amorphous TiO2 with 4.1 OH per nm², reaction HfCpCl3 → Hf(C5H5)Cl2* + Cl* (HfCpCl3 = trichloro(cyclopentadienyl)hafnium), 1.46 nm² cell by r²SCAN+rVV10 (remark: one patch of a glass that a learned potential made; the saddle may be that of another motion) → dTS(Hf–O) of the bond formed in the reaction 2.16 Å, dTS(Cl–Ti) of the bond formed in the reaction 2.38 Å, dTS(Hf–Cl) of the bond cleaved in the reaction 3.55 Å, lower bound on the saddle-point imaginary frequency 20 cm⁻¹
adsorbate-free amorphous HfO2, reaction Hf(NMe2)4 → Hf(NMe2)3* + NMe2* (Hf(NMe2)4 = tetrakis(dimethylamido)hafnium), in-plane cell area 1.19 nm² by r²SCAN+rVV10 (remark: one patch of a glass that a learned potential made; other bonds change too) → dTS(Hf–O) of the bond formed in the reaction 1.96 Å, dTS(N–Hf) of the bond formed in the reaction 2.13 Å, dTS(Hf–N) of the bond cleaved in the reaction 3.09 Å, lower bound on the saddle-point imaginary frequency 75 cm⁻¹, zero-point vibrational energy (ZPVE) correction to the transition-state energy vs separated reactants 0.13 eV
bare Ru(0001), reaction Hf(OiPr)4 → Hf(OiPr)3* + OiPr* (Hf(OiPr)4 = tetraisopropoxohafnium), 1.57 nm² cell by r²SCAN+rVV10 (remark: the saddle may be that of another motion) → dTS(Hf–O) of the bond cleaved in the reaction 3.51 Å, lower bound on the saddle-point imaginary frequency 96 cm⁻¹